Simulation summary

Q: What does rev-vdW-DF2 give for the reaction N2H4* + I* → NH2NH* + HI* on Hf/N-terminated HfN(100) (remark: this method missed its lab check; freeing the products takes more than this barrier; a lower minimum lies just before the saddle; probably too high; no saddle, and the path may rise further; a reactant or product has no intact minimum)?
A: The energy of the proposed path's top above the separately adsorbed reactants is 1.67 eV.

Q: What does r²SCAN+rVV10//rev-vdW-DF2 give for the reaction H2O* + I* → HI* + OH* on Pt(111) (remark: the same calculation in rev-vdW-DF2 missed its lab check; probably too high; no saddle, and the path may rise further)?
A: The energy of the proposed path's top above the separately adsorbed reactants is 2.36 eV.

Q: What does rev-vdW-DF2 give for TiBr2* + H* → TiBr* + HBr* over Si/Ti-terminated C54-TiSi2(131), axes labelled so that a < b < c (remark: this method missed its lab check; no saddle, and the path may rise further)?
A: The energy of the proposed path's top above the separately adsorbed reactants is 2.73 eV.

Task: estimate the rev-vdW-DF2 result for the reaction HCl* + O* → OH* + Cl* on Mo/N-terminated β-Mo2N(001) (remark: this method missed its lab check; no saddle, as the path falls straight to the products).
Answer: energy of the proposed path's top above the separately adsorbed reactants 0.05 eV